First-principles data

Crystal & Symmetry & System & Method & Remark & Result \\
\hline
half-Heusler RuTaSb & - & +3.6% [001] uniaxial strain, lateral dimensions fixed & DD-RSH-CAM & - & computed band gap 1.01 eV \\
BaSrZn & P4/mmm & on the lattice of BaCaZn & DFT (r2SCAN) & - & resistivity times mean free path, ρλ (along c) 25.99 10⁻¹⁶ Ω m² \\
rhombohedral Ni$_3$Cd$_2$Si & R-3m, rhombohedral & - & hybrid DFT (HSE06) & - & formation energy -0.24 eV per atom \\
tetragonal AgCuZr$_4$ & P4/mmm, tetragonal & - & rMS-RPBEl & - & density of states within about 0.2 eV of the Fermi level 0.626 states/eV per atom \\
trigonal Sc$_5$LuN$_6$ & P-3m1, trigonal & - & DFT (PBEsol) & - & bulk modulus 207 GPa \\
tetragonal Ga$_3$BN$_2$P$_2$ & P-4m2, tetragonal & - & MACE-MPA-0 (machine-learned potential) & - & shear modulus (Hill average) 51.74 GPa; Young's modulus (Hill average) 130.9 GPa; elastic constant C11 159.9 GPa; elastic constant C12 35.54 GPa; elastic constant C13 72.63 GPa; elastic constant C33 160.9 GPa \\
rhombohedral TiSiC$_2$ & R3m, rhombohedral & +1% axial strain in the [0001] direction & DFT (r2SCAN) & - & mean transverse strain -0.203 % \\
cubic Au$_3$SbSe$_4$ & P-43m, cubic & - & TASK & - & density of states within about 0.2 eV of the Fermi level 0.691 states/eV per atom \\
orthorhombic ZnAuSr & Imma, orthorhombic & - & DFT (PBEsol) & - & computed band gap 0.00 eV \\
LaAg2 & I4/mmm & - & PET-OMAD-S (machine-learned potential) & - & elastic constant C11 65.32 GPa; elastic constant C12 69.35 GPa; elastic constant C13 62.66 GPa; elastic constant C33 103.7 GPa; elastic constant C44 30.16 GPa \\
monoclinic LaBa$_3$O$_4$ & C2/m, monoclinic & -4.5% equibiaxial strain in (001) & DFT (PBEsol) & - & volume 18.3 Å³ per atom \\
rhombohedral TeSe$_3$ & R-3c, rhombohedral & - & r²SCAN+D4 & - & computed band gap 0.00 eV \\
monoclinic GaAlInP$_2$Sb & Cm, monoclinic & - & DFT (LDA) & doubtful: it includes the strain energy of another functional's geometry & formation energy -0.20 eV per atom \\
tetragonal HgAg$_2$GeTe$_4$ & I-42m, tetragonal & - & MACE-MPA-0 (machine-learned potential) & - & formation energy -0.14 eV per atom \\
tetragonal InAuSb & P4/nmm, tetragonal & - & DFT (r2SCAN) & - & volume 25.1 Å³ per atom \\
trigonal RhLiS$_2$ & P-3m1, trigonal & [0001]–[1-100] shear strain: +3% & r²SCAN+D3(BJ) & - & lowest optical phonon at the zone centre (negative if imaginary) 170.6 cm⁻¹; mean electronic relative permittivity 12.02; long-wavelength refractive index (mean over directions) 3.467 \\